Simulation summary

Task: estimate the r²SCAN with HSE06 band edges result for Au_Ge in zinc blende Ge0.5Si0.5 [F-43m, #216] (remark: unreliable, as a larger cell changes the relaxation energy greatly).
Answer: mean phonon energy (hole capture at charge -1) 34 meV

Q: What does HSE give for Ta_Ge in orthorhombic GeSe (remark: a charge may not be stable; unreliable, as a larger cell changes the relaxation energy greatly)?
A: The mean phonon energy (electron capture at charge +1) is 10 meV.

Q: What does DD-RSH-CAM give for Gd_Si in c-Si (remark: not converged with the cell's size; a charge may not be stable; unreliable, as a larger cell changes the relaxation energy greatly; this method missed its lab check on levels)?
A: The mean phonon energy (hole capture at charge -1) is 24 meV.

Task: estimate the DD-RSH-CAM result for Cr_In in cubic InP [F-43m, #216] (remark: may be too deep; unreliable, as a larger cell changes the relaxation energy greatly; this method missed its lab check on levels).
Answer: mean phonon energy (electron capture at charge 0) 32 meV

Q: What does r²SCAN with HSE06 band edges give for Co_B in zinc blende BP [F-43m, #216] (remark: unreliable, as a larger cell changes the relaxation energy greatly; this method missed its lab check on levels)?
A: The mean phonon energy (electron capture at charge +1) is 44 meV.